crystal & symmetry & case & theory & remark & result \\
\hline
trigonal ScNaTe$_2$ & P$\bar{3}$m1, trigonal & - & PBEsol & - & cell volume per atom 28 Å³ per atom \\
trigonal Zr$_2$CN$_4$ & P$\bar{3}$m1, trigonal & - & SCAN+rVV10 & - & formation energy per atom -1.4 eV atom⁻¹ \\
monoclinic ScSbO$_4$ & P2$_1$/c, monoclinic & - & MACE-MPA-0 (machine-learned potential) & - & formation energy per atom -2.5 eV atom⁻¹ \\
cubic ordered PtGe$_{0.5}$Si$_{0.5}$ & Fm$\bar{3}$m, cubic & in the Ru$_2$GeSi lattice & LDA & - & DOS near E$_F$ (about ±0.2 eV) 0.296 states/eV per atom; mean carrier speed at the Fermi energy 10.28 10⁵ m/s \\
trigonal WTiC & P$\bar{3}$m1, trigonal & - & PET-MAD-S 1.6 (machine-learned potential) & - & cell volume per atom 13 Å³ per atom \\
monoclinic ordered Ba$_{0.5}$Sr$_{0.5}$AuSi$_2$P$_3$ & Pm, monoclinic & - & r2SCAN & - & reciprocal of the direction-averaged inverse hole effective mass 0.402 m_e; maximum phonon frequency at Γ (simulation cell) 505.0 cm^-1; enthalpy of mixing ΔH$_{mix}$ from the P21/m end members BaAuSi$_2$P$_3$ and SrAuSi$_2$P$_3$ 2.576 meV per atom \\
orthorhombic Sc$_2$Cd & Cmcm, orthorhombic & in the Sc$_2$Zn lattice & PBEsol & - & lowest optical phonon frequency at Γ (imaginary shown as negative) 46.72 cm^-1 \\
Mg2Cd4S3Se3 & Cm & - & PBEsol & without LO-TO splitting & highest Γ-point phonon frequency 286 cm^-1 \\
tetragonal elemental fluorine & I4/m, tetragonal & at p = 2 GPa & PET-OMat-S+D3(BJ) (machine-learned potential) & - & lowest optical phonon frequency at Γ (imaginary shown as negative) -51.59 cm^-1 \\
Sn4SSe7 & P3m1 & - & r2SCAN+D3(BJ) & - & effective mass of electrons 0.35 m_e \\
Rb2KF3 & I4/mmm & - & HSE06 & - & ρ$_{calc}$ 2.479 g/cm3; mean NN distance 2.796 Å; lattice constant a 4.902 Å; unit cell dimension c 14.89 Å; average Rb-site bond length (5 nearest neighbors) 2.662 Å \\
tetragonal B$_2$CS & I$\bar{4}$2d, tetragonal & - & PET-OMAD-S (machine-learned potential) & without LO-TO splitting & highest Γ-point phonon frequency 1006 cm^-1 \\